First-principles data

Calculations on the etch step (*Si)Si(OH)3 + H2O(g) + H2O(g) → *SiH + H2O(g) + Si(OH)4(g) (H2O breaking the last Si-Si back bond, with a second H2O as the proton's relay; once the site has reacted with 2 H2O) on Si(111), with one H on each top Si atom (1.15 nm² cell) with HSE06-D3(BJ)//r²SCAN+rVV10 (remark: its k-points omit Γ, so the gap may be too wide) yield a calculated HOMO–LUMO gap of the thin slab before the step, including surface states of 1.93 eV, an energy of the highest occupied state of the initial slab, referenced to vacuum of -5.13 eV and an energy of the lowest unoccupied state of the initial slab, referenced to vacuum of -3.20 eV.
With HSE06-D3(BJ)//r²SCAN+rVV10, we obtain for the etch step *Al + *NH2 + HF(g) → *Al-F + NH3(g) (HF turning NH2 into NH3) on (10-10) surface of AlN with one NH₂ bonded to each outermost aluminum atom and one H to each outermost nitrogen atom (supercell cross-section 0.93 nm²) a calculated HOMO–LUMO gap of the thin slab before the step, including surface states of 4.92 eV, an energy of the highest occupied state of the initial slab, referenced to vacuum of -5.92 eV, an energy of the lowest unoccupied state of the initial slab, referenced to vacuum of -1.00 eV, a calculated post-step slab gap (thin slab, incl. surface states, free of gaseous products) of 4.92 eV, a vacuum-referenced energy of the slab's highest occupied state after reaction and desorption of any volatile product of -6.24 eV and a lowest unoccupied energy level of the slab relative to vacuum after the reaction step and removal of any gaseous product of -1.32 eV.
Calculations on the etch step (*O)Si(CH3)3 + HF(g) + NH3(g) → *OH + NH3(g) + SiF(CH3)3(g) (HF breaking the last Si-O back bond, with NH3 as the proton's relay) on (101) surface of α-cristobalite SiO₂ with a single-silanol density of 4.9 nm⁻² (supercell cross-section 1.63 nm²) with r²SCAN+rVV10 (remark: other bonds change too; the saddle covers only a later part of the step) yield a calculated electronic gap of the thin slab model at the TS geometry, counting surface states of 4.26 eV.
With r²SCAN+rVV10, we obtain for the etch step (*Ge)3GeH + H2O(g) → (*Ge)2GeH(OH) + *GeH (H2O breaking the Ge-Ge back bond) on H-Ge(111) surface with each top Ge atom singly terminated (supercell cross-section 1.25 nm²) (remark: its k-points omit Γ, so the gap may be too wide) a calculated HOMO–LUMO gap of the thin slab before the step, including surface states of 1.49 eV, a calculated electronic gap of the thin slab model at the TS geometry, counting surface states of 1.42 eV and a calculated electronic band gap of the product-adsorbed thin slab, with surface states included of 1.55 eV.
Calculations on the etch step (*N)2SiF2 + CH3F(g) → (*N)SiF3 + *N(CH3) (CH3F breaking the Si-N back bond; once the site has reacted with 1 HF) on amorphous Si₃N₄ surface with 4.3 F/nm² and 4.3 NH/nm² (Si site, starting coordination 2 F (1.58, 1.58 Å) + 2 N (1.72, 1.74 Å), rupture of the 1.72 Å bond, lateral cell area 1.16 nm²) with HSE06-D3(BJ)//r²SCAN+rVV10 (remark: one patch of a glass that a learned potential made; one site of one small amorphous model; the surface is metastable, as it has a lower form) yield a calculated HOMO–LUMO gap of the thin slab before the step, including surface states of 5.04 eV, an energy of the highest occupied state of the initial slab, referenced to vacuum of -6.97 eV, an energy of the lowest unoccupied state of the initial slab, referenced to vacuum of -1.93 eV and a calculated electronic gap of the thin slab model at the TS geometry, counting surface states of 2.56 eV.
With r²SCAN+rVV10, we obtain for the etch step (*C)3SiF + H(g) → (*C)2SiHF + *C• (H• breaking the Si-C back bond, from the Si side) on F-terminated 4H-SiC(0001) (one F per surface Si atom) (supercell cross-section 0.98 nm²) (remark: on the hexagonally stacked one of this polytype's two terraces) a calculated HOMO–LUMO gap of the thin slab before the step, including surface states of 2.78 eV, a calculated electronic gap of the thin slab model at the TS geometry, counting surface states of 1.51 eV and a calculated electronic band gap of the product-adsorbed thin slab, with surface states included of 1.60 eV.
Calculations on the etch step HBr(g) → Br (on 1 Zr) + H (on 1 O) (HBr splitting its H-Br bond, starting over Zr and O) on fluorinated monoclinic ZrO2(-111), with 18.0 F per nm² (1.33 nm² cell) with r²SCAN+rVV10 (remark: the surface is metastable, as it has a lower form) yield a calculated HOMO–LUMO gap of the thin slab before the step, including surface states of 4.71 eV and a calculated electronic gap of the thin slab model at the TS geometry, counting surface states of 3.18 eV.
With HSE06-D3(BJ)//r²SCAN+rVV10, we obtain for the etch step CH3F(g) → CH3 (on 1 O) + F (on 1 Mg) (CH3F breaking its C-F bond) on clean (100) facet of MgO (supercell cross-section 1.41 nm²) a calculated HOMO–LUMO gap of the thin slab before the step, including surface states of 4.86 eV, an energy of the highest occupied state of the initial slab, referenced to vacuum of -6.12 eV, an energy of the lowest unoccupied state of the initial slab, referenced to vacuum of -1.26 eV, a calculated electronic gap of the thin slab model at the TS geometry, counting surface states of 3.50 eV and a calculated electronic band gap of the product-adsorbed thin slab, with surface states included of 4.92 eV.
Calculations on the etch step SF4(g) → F (on 1 Ti) + SF3 (on 1 O) (SF4 breaking its S-F bond) on bare (101)-oriented anatase TiO₂ surface (supercell cross-section 1.16 nm²) with HSE06-D3(BJ)//r²SCAN+rVV10 yield a calculated HOMO–LUMO gap of the thin slab before the step, including surface states of 4.04 eV, an energy of the highest occupied state of the initial slab, referenced to vacuum of -8.58 eV, an energy of the lowest unoccupied state of the initial slab, referenced to vacuum of -4.54 eV and a calculated electronic band gap of the product-adsorbed thin slab, with surface states included of 4.03 eV.
With HSE06-D3(BJ)//r²SCAN+rVV10, we obtain for a neutral Sn atom on Si's site in H-terminated Si(001)-(2×1) under −1.5% biaxial strain (slab area 2.29 nm² per cell) (remark: its k-points omit Γ, so the gap may be too wide) a calculated gap of the thin slab with its surface states (with Sn in the fourth atomic layer (between the dimer rows)) of 1.70 eV, a highest occupied level of the slab (with Sn in the fourth atomic layer (between the dimer rows), relative to vacuum) of -5.21 eV, a lowest unoccupied level of the slab (with Sn in the fourth atomic layer (between the dimer rows), relative to vacuum) of -3.51 eV, a calculated gap of the thin slab with its surface states (with Sn in the fourth atomic layer (under a dimer row)) of 1.70 eV, a highest occupied level of the slab (with Sn in the fourth atomic layer (under a dimer row), relative to vacuum) of -5.22 eV and a lowest unoccupied level of the slab (with Sn in the fourth atomic layer (under a dimer row), relative to vacuum) of -3.52 eV.
With HSE06-D3(BJ)//r²SCAN+rVV10, we obtain for the reaction SnCl2(g) + H* → SnHCl2* (insertion in a surface bond) at a surface Ge atom next to Si on H-terminated Si(001)-(2×1) (slab area 2.36 nm² per cell) (remark: its k-points omit Γ, so the gap may be too wide) a calculated HOMO–LUMO gap of the thin slab before reaction (including surface states) of 2.41 eV, an energy of the slab's highest occupied state with respect to vacuum prior to reaction of -5.62 eV, an E_LUMO of the slab vs. vacuum (before the step) of -3.20 eV, a calculated E_gap (thin slab, incl. surface states, TS) of 1.69 eV and a calculated final-state thin-slab band gap (products adsorbed, surface states included) of 2.41 eV.
With HSE06-D3(BJ)//r²SCAN+rVV10, we obtain for the reaction SiH4(g) → SiH3* + H* (dissociative adsorption; SiH3 goes to the P atom and H to the In atom) at two top atoms that surface each other across a trough (bare In and bare P) on bare (110) face of InP (slab area 1.47 nm² per cell) (remark: its k-points omit Γ, so the gap may be too wide) a calculated HOMO–LUMO gap of the thin slab before reaction (including surface states) of 2.37 eV, an energy of the slab's highest occupied state with respect to vacuum prior to reaction of -5.83 eV, an E_LUMO of the slab vs. vacuum (before the step) of -3.46 eV, a calculated E_gap (thin slab, incl. surface states, TS) of 2.37 eV and a calculated final-state thin-slab band gap (products adsorbed, surface states included) of 2.33 eV.
With HSE06-D3(BJ)//r²SCAN+rVV10, we obtain for the etch step COF2(g) → COF (on 1 Ga and 1 N) + F (on 1 Ga) (COF2 breaking its C-F bond) on bare GaN(10-10) (0.99 nm² cell) (remark: the saddle covers only a later part of the step) a calculated electronic gap of the thin slab model at the TS geometry, counting surface states of 2.74 eV.
With HSE06-D3(BJ)//r²SCAN+rVV10, we obtain for the reaction As (adatom) + P (top layer) → As (top layer) + P (adatom) (incorporation of an adatom) on bare (110) face of InP (slab area 1.47 nm² per cell) (remark: its k-points omit Γ, so the gap may be too wide) a calculated gap of the thin slab with its surface states (with As as an adatom) of 1.48 eV, a highest occupied level of the slab (with As as an adatom, relative to vacuum) of -5.64 eV, a lowest unoccupied level of the slab (with As as an adatom, relative to vacuum) of -4.16 eV, a calculated gap of the thin slab with its surface states (with As in the top layer, and the P atom that it displaced as an adatom nearby) of 1.39 eV, a highest occupied level of the slab (with As in the top layer, and the P atom that it displaced as an adatom nearby, relative to vacuum) of -5.62 eV and a lowest unoccupied level of the slab (with As in the top layer, and the P atom that it displaced as an adatom nearby, relative to vacuum) of -4.23 eV.
With HSE06-D3(BJ)//r²SCAN+rVV10, we obtain for a neutral Ge atom on Si's site in 4H-SiC(11-20) with hydrogen surface termination (slab area 1.07 nm² per cell) (remark: its k-points omit Γ, so the gap may be too wide) a calculated gap of the thin slab with its surface states (with Ge in the fifth atomic layer) of 4.13 eV, a highest occupied level of the slab (with Ge in the fifth atomic layer, relative to vacuum) of -5.83 eV and a lowest unoccupied level of the slab (with Ge in the fifth atomic layer, relative to vacuum) of -1.70 eV.
Calculations on the etch step NF3(g) → F (on 2 Mo) + NF2 (near the surface, with no covalent bond to it) (NF3 breaking its N-F bond) on monolayer MoS2, with one top S in 16 missing (supercell cross-section 1.40 nm²) with r²SCAN+rVV10 (remark: its k-points omit Γ, so the gap may be too wide) yield a calculated HOMO–LUMO gap of the thin slab before the step, including surface states of 1.22 eV and a calculated electronic gap of the thin slab model at the TS geometry, counting surface states of 1.13 eV.
With r²SCAN+rVV10, we obtain for the etch step *Zn + *OH + HCl(g) → *Zn-Cl + H2O(g) (HCl turning OH into H2O; once the site has reacted with 1 HCl) on bare (10-10)-oriented wurtzite ZnO surface (supercell cross-section 1.34 nm²) a calculated HOMO–LUMO gap of the thin slab before the step, including surface states of 1.25 eV and a calculated post-step slab gap (thin slab, incl. surface states, free of gaseous products) of 1.27 eV.